Task: estimate the r²SCAN result for Al on Hf's site next to Ta on Hf's site in HfO2 (Pca21) (remark: some electrons of Al_Hf–Ta_Hf(-4) may be the host's own; Al_Hf–Ta_Hf(-4) may not be converged; some electrons of Ta_Hf(-3) may be the host's own).
Answer: binding energy of the complex (isolated defects minus complex) for Al_Hf^{-} + Ta_Hf^{3-} ⇌ (Al_Hf–Ta_Hf)^{4-} -0.14 eV